First-principles data

## Cr2Ir2CoNi (Pm, no. 6), superlattice with 1/1 periodicity
MVS results
near-Fermi-level density of states (DOS, window half-width ≈ 0.4 eV): 0.979 states/eV per atom